Formula & Case & Functional & Remark & Result \\
\hline
RuO4 adsorbed on aminated monoclinic HfO2(001), with 3.8 bridging NH2 and 3.8 bridging OH per nm² & coverage 0.95 per nm², intact & RPA+rSE@PBEsol//r²SCAN+rVV10 & not checked against measurements; probably bound too strongly, as single excitations are large; the surface is metastable, as it has a lower form & adsorption energy (negative if bound) -0.90 eV \\
C$_{2}$H$_{2}$* on CsCl-structured RuSi(110), Ru/Si-terminated, precovered with 14.4 Si nm⁻² & 0.97 nm² cell & r²SCAN+rVV10//rev-vdW-DF2 & the same calculation in rev-vdW-DF2 missed its lab check on clean surfaces; the surface itself rearranges; an adsorbed state may be short-lived & adsorption energy (negative if bound) -2.63 eV; change in adsorption energy from the clean surface (positive if weaker) -0.54 eV \\
adsorbed CH$_{3}$OH on Mo(110) with preadsorbed I at 5.3 atoms/nm² & 1.12 nm² cell & RPBE//rev-vdW-DF2 & the same calculation in rev-vdW-DF2 missed its lab check on clean surfaces; the layer rearranges into a higher form than its reference, and a lower one may exist & adsorption energy (negative if bound) 0.10 eV; change in adsorption energy from the clean surface (positive if weaker) 0.38 eV \\
OH on the (101) surface of α-cristobalite SiO$_{2}$ carrying 4.9 Cl atoms per nm² & coverage 0.61 per nm², intact & rev-vdW-DF2//r²SCAN+rVV10 & not checked against measurements; at best metastable, as a reacted form is lower in r2SCAN+rVV10 & adsorption energy (negative if bound) -0.66 eV \\
CH$_{4}$ adsorbate on a bare β-Si$_{3}$N$_{4}$(10$\bar{1}$0) slab & coverage 0.76 per nm², intact & HSE06-D3//r²SCAN+rVV10 & not checked against measurements & adsorption energy (negative if bound) -0.29 eV \\
pyridine adsorbed on amorphous Ta2O5 with 4.7 OH per nm² & coverage 0.79 per nm², intact & HSE06-D3//r²SCAN+rVV10 & not checked against measurements; distant slab atoms move, so it may depend on the cell's size; one small patch, and a learned potential made the glass; the surface is metastable, as it has a lower form & adsorption energy (negative if bound) -1.57 eV \\
CH$_{3}$CHCH$_{2}$(ads) on Ti$_{5}$Si$_{3}$(0001) with Si/Ti termination & - & RPBE//rev-vdW-DF2 & the same calculation in rev-vdW-DF2 missed its lab check; the program warned about an electronic state & adsorption energy (negative if bound) -0.86 eV; formation energy (against CH4(g) and H2(g)) 2.17 eV \\
N$_{2}$H$_{4}$ on rutile TiO$_{2}$(110) with a fluorinated surface of 5.2 terminal and 5.2 bridging F per nm² & coverage 0.87 per nm², intact & r²SCAN+rVV10 in VASP & not checked against measurements; depends on the slab's thickness; the surface is metastable, as it has a lower form & adsorption energy (negative if bound) -1.26 eV \\
CO adsorbed on Si-terminated tetragonal MoSi2(112) precovered with 9.7 CO per nm² & 1.24 nm² cell & RPBE//rev-vdW-DF2 & the same calculation in rev-vdW-DF2 missed its lab check on clean surfaces; the surface itself rearranges; the layer rearranges into a lower form than its reference; the layer has a lower arrangement that the search missed; may include a further rebuilding of the surface & adsorption energy (negative if bound) 1.23 eV; change in adsorption energy from the clean surface (positive if weaker) 1.54 eV \\
adsorbed IrF$_{6}$ on Ir(211) with preadsorbed H at 5.5 atoms/nm² & 1.09 nm² cell & RPBE//rev-vdW-DF2 & the same calculation in rev-vdW-DF2 missed its lab check on clean surfaces & adsorption energy (negative if bound) -0.85 eV \\
C$_{2}$H$_{6}$ adsorbed on Cl-terminated Si(111), with one Cl on each top Si atom & coverage 0.87 per nm², intact & RPBE-D3//r²SCAN+rVV10 & not checked against measurements & adsorption energy (negative if bound) -0.17 eV \\
SiMe3(NMe2) adsorbed on bare rutile GeO2(110) & coverage 0.93 per nm², intact & r²SCAN+rVV10 & not checked against measurements; depends on the slab's thickness; at best metastable, as a reacted form is lower in r2SCAN+rVV10 & adsorption energy (negative if bound) -1.31 eV \\